Computed values

Al2CrZr3C2 (space group P3m1, trigonal), neutral vacant Zr site (site 2 of 3), calculated in a cell of 32 atoms; HISS; density of states within about 0.4 eV of the Fermi level 0.304 states/eV per atom; spin polarisation near the Fermi level -6.50 %; net spin moment of the cell 11.08 μB; largest spin moment on one atom 2.848 μB
Ti5Ga2Sn (space group Fmmm), neutral Sn-on-Ti antisite (site 3 of 3), 32-atom cell; HSE06; density of states within about 0.4 eV of the Fermi level 0.754 states/eV per atom
TaMo2TiSe8 (space group Pmm2, orthorhombic); LDA; density of states within about 0.4 eV of the Fermi level 0.608 states/eV per atom
CaPtSi (space group P213), Ga substituting for Si, 1 in 16; LDA; density of states within about 0.4 eV of the Fermi level 0.311 states/eV per atom
Pt6CoFe (space group Fm-3m, cubic); r²SCAN; density of states within about 0.4 eV of the Fermi level 0.741 states/eV per atom; spin polarisation near the Fermi level -17.80 %; shear modulus (Hill average) 97.71 GPa; Young's modulus (Hill average) 258.8 GPa; elastic constant C11 339.6 GPa; elastic constant C12 198.3 GPa
Hf3TiSe5Te3 (space group P3m1), Sb substituting for Se (site 5 of 5), 5% Sb; rVV10; density of states within about 0.4 eV of the Fermi level 0.330 states/eV per atom
NiMn2Cr (space group P4/mmm, tetragonal); PBEsol (remark: doubtful); density of states within about 0.4 eV of the Fermi level 1.034 states/eV per atom; largest spin moment on one atom 2.474 μB
RuTiBa2O6 (space group Fm-3m, cubic); HSE06; density of states within about 0.4 eV of the Fermi level 0.180 states/eV per atom; spin polarisation near the Fermi level -100 %; largest spin moment on one atom 1.300 μB
In2AgAu6 (space group P4_2/mnm, tetragonal); vdW-DF-cx; density of states within about 0.4 eV of the Fermi level 0.257 states/eV per atom
Ni4IrNb (space group F-43m, cubic), neutral Ni on the Ir site, calculated in a cell of 24 atoms; r2SCAN+rVV10; density of states within about 0.4 eV of the Fermi level 0.993 states/eV per atom
CoPdO2 delafossite, Pd-site Cu, sublattice concentration 1/7; r2SCAN+rVV10 (remark: doubtful: the average over energy may be far from the value at the Fermi level itself, and can even change the other way); density of states within about 0.4 eV of the Fermi level 0.185 states/eV per atom
RhNb3 (space group P4/mmm, tetragonal); vdW-DF3-opt1; density of states within about 0.4 eV of the Fermi level 0.924 states/eV per atom